According to PBEsol, Co diffusion in Cu (bulk) (remark: the same calculation in r2SCAN missed its lab check) has a ΔE$_{sub}$ of Co relative to the most stable Co state there of 0.00 eV and an energy of substitutional Co paired with an Cu-site vacancy, relative to the lowest-energy Co state there of 1.25 eV.
At the RPBE level, Co diffusion along the coincidence interface of Ru(0001) with Si-terminated 3C-SiC(111) (matched at 4:3 surface cells, rotated by 30°, SiC strained by 1.4% and 1.4%) (remark: the same calculation in r2SCAN missed its lab check; an idealized interface) shows a ΔE$_{sub}$ of Co relative to the most stable Co state there of 0.00 eV, an energy of substitutional Co paired with an Ru-site vacancy, relative to the lowest-energy Co state there of 1.75 eV and an energy of the Co interstitial/interstitialcy relative to the lowest-energy Co configuration there of 1.83 eV.
According to RPBE, Co diffusion along the coincidence interface of Cu(111) with Si-terminated 3C-SiC(111) (matched at 13:9 surface cells, rotated by 13.9°, SiC strained by -1.4% and -1.4%) (remark: the same calculation in r2SCAN missed its lab check; an idealized interface) has a ΔE$_{sub}$ of Co relative to the most stable Co state there of 0.00 eV, an energy of substitutional Co paired with an Cu-site vacancy, relative to the lowest-energy Co state there of 0.89 eV and an energy of the Co interstitial/interstitialcy relative to the lowest-energy Co configuration there of 1.17 eV.
According to r2SCAN, Co diffusion along the Σ7 (21-30)[0001] symmetric tilt grain boundary in hcp Ru (remark: this method missed its lab check) has a ΔE$_{sub}$ of Co relative to the most stable Co state there of 0.00 eV, an energy of substitutional Co paired with an Ru-site vacancy, relative to the lowest-energy Co state there of 0.87 eV and an energy of the Co interstitial/interstitialcy relative to the lowest-energy Co configuration there of 0.70 eV.